Computed values

Formula; Space group; System; Method; Remark; Substitution energy [eV]
Sc₁₀Ge₃Te₃; #157; arsenic substitutional on germanium, substituted fraction x = 1/9; DFT-HSE06; -; -0.65
Rb₂MgCdF₆; #225; copper substitutional on cadmium, substituted fraction x = 1/4; r2SCAN+D4; -; 2.30
Ge₃Si₇C₂; #156; indium substitutional on germanium (next to 1 Ge and 3 Si), substituted fraction x = 1/12; DFT-HSE06; doubtful: it includes the strain energy of another functional's geometry; 1.65
Cu2ZnGeTe4; I-4; Zr substituting for Cu (site 2 of 2), 1 in 8; DFT (LDA); doubtful: it includes the strain energy of another functional's geometry; 0.21
TiSe₂O₆; #146; vanadium substitutional on titanium, substituted fraction x = 1/4; r2SCAN+rVV10; doubtful: it includes the strain energy of another functional's geometry; 2.70
Pb₄SeTe₃; #2; bismuth substitutional on lead (next to 1 Se and 5 Te), substituted fraction x = 1/16; DFT-r2SCAN; -; 1.33
Ag₃VS₃Se; #160; lead substitutional on silver, substituted fraction x = 1/12; DFT-PBEsol; -; 0.20
HfCoSi; #62; silver substitutional on hafnium, substituted fraction x = 1/8; SevenNet-l3i5 (machine-learned potential); -; 2.32
Ba2LaTaO6; R-3; Pb substituting for Ta, 1 in 4; MS-PBEl; doubtful: it includes the strain energy of another functional's geometry; 9.16
Cd2Hg4ZnTe7; Cm; Bi substituting for Te (site 4 of 7), 1 in 21; DFT-HSE06; -; 2.28
FeCo₃Ga₂; #123; manganese substitutional on iron, substituted fraction x = 1/4; DFT-r2SCAN; doubtful: the cells may be in different spin or electronic states, so their differences needn't come from the stated change; -0.11
SrAuAs; #194; germanium substitutional on arsenic, substituted fraction x = 1/8; MS-PBEl; doubtful; 0.69
δ-Al3Ni2; P-3m1; Fe substituting for Al (11-fold site), 1 in 18; DFT (LDA); doubtful: it includes the strain energy of another functional's geometry; 2.01
hexagonal chromium disilicide; -; tungsten substitutional on chromium, substituted fraction x = 1/9; WC; doubtful: it includes the strain energy of another functional's geometry; 0.43
Hg₃Zn₄Te₇; #8; copper substitutional on zinc (site 4 of 4), substituted fraction x = 1/12; PET-OMat-S (machine-learned potential); -; 0.82
TaNbW₂C₃; #160; boron substitutional on carbon (site 3 of 3), substituted fraction x = 1/12; SOGGA; doubtful: it includes the strain energy of another functional's geometry; -0.31
SrNiAs2; C2/c; P substituting for As (4-fold site), 1 in 16; DFT-PBEsol; -; -0.20
magnesium boron nitride; #123; zinc substitutional on boron, substituted fraction x = 1/8; SOGGA; doubtful; 2.60
IrNi2Zn4; I4/mmm; Ru substituting for Ir, 1 in 4; vdW-DF-C09; doubtful: it includes the strain energy of another functional's geometry; 0.42
ZrV₂B₂; #139; tantalum substitutional on vanadium, substituted fraction x = 1/10; DFT-PBEsol; -; 0.70
LaYAgAl; #99; indium substitutional on aluminum, substituted fraction x = 1/8; DFT (LDA); doubtful: it includes the strain energy of another functional's geometry; -0.28
DyTl₃; #221; cadmium substitutional on thallium, substituted fraction x = 1/24; DFT-PBEsol; doubtful; 0.29
1T-niobium disulfide; -; copper substitutional on niobium, substituted fraction x = 1/9; rVV10; -; 3.07
LaAuBi; P63/mmc; In substituting for Au, 1 in 12; MS-PBEl; doubtful: it includes the strain energy of another functional's geometry; 1.50
AlB2-type yttrium diboride; -; gallium substitutional on boron, substituted fraction x = 1/16; DFT-HSE06; doubtful: it includes the strain energy of another functional's geometry; 1.19
LaCu₃S₃; #148; selenium substitutional on sulfur, substituted fraction x = 1/12; MACE-MPA-0 (machine-learned potential); -; 0.25
D022 vanadium trialuminide; -; silicon substitutional on vanadium, substituted fraction x = 1/9; rev-vdW-DF2; doubtful: it includes the strain energy of another functional's geometry; 3.07
NiCu2Sn4; R-3m; Co substituting for Cu, 1 in 8; DFT-PBEsol; -; -0.26
CZTS; #121; arsenic substitutional on copper, substituted fraction x = 1/10; PET-OMat-S+D3(BJ) (machine-learned potential); -; 2.61
Rh₂Pd; #139; copper substitutional on rhodium, substituted fraction x = 1/18; DFT-HSE06; -; -0.16
Ni₅GaSe₈; #119; phosphorus substitutional on selenium (next to 1 Ga and 3 Ni), substituted fraction x = 1/16; DFT-PBEsol; -; 0.20
LiSr2SiO4F; P21/m; Zn substituting for Li, 1 in 4; PET-OMat-S (machine-learned potential); -; 3.76